First-principles data

HSE06 with PBE spin-orbit shift and PBE potential alignment gives InP on GaIn3As4 (ε = −1.2%) with cation-first stacking (remark: positive if it keeps its carrier in the second material) an offset between the valence band maxima of 0.399 eV and a CB offset of 0.485 eV.